Calculated properties

compound; method; remark; result
wurtz-stannite Cu2HgSiS4 (110) with a hexagonal tantalum disilicide (10-10) overlayer; r2SCAN+rVV10; this method failed a lab check: work of separation; W_sep 1.53 J/m2
Au(111) on Si-ended RuSi(111) (caesium chloride structure); r2SCAN+rVV10; -; "W_sep 2.50 J/m2; W_adh (upper limit 2 × metal surface energy) 2.45 J/m2; interfacial separation 1.80 Å"